Computed values

According to DFT-PBE, orthorhombic titanium orthosilicate (TiSiO4) (Cmmm) (+1.5% biaxial strain in the (001) plane) has a computed band gap E_g of 1.16 eV.
At the HSE06@PBE level, 8H-silicon carbide (P6_3mc) (started as P63mc) shows a computed band gap E_g of 2.68 eV. When it is measured, the band gap is 2.86 eV (8H, indirect, exciton gap).